Computed values

## CaIn2GeO6 in R3, R3 order with 60% unlike pairs
GGA-PBEsol results
relative energy taking the R-3 atomic ordering with 40% unlike-species pairs as zero: 38.19 meV/atom